Simulation summary

A neutral Sn vacancy defect (site 2 of 2) in ordered Sn0.375Si0.625 (space group I-42m) (40-site supercell) was studied in DFT-PBEsol, where its calculated energy gap between occupied and unoccupied states equals 0.000 eV.
W3Pt (space group Pm-3n) was studied in TPSS, where its electronic DOS in a window of about ±0.4 eV centered on the Fermi energy equals 0.884 states/eV per atom.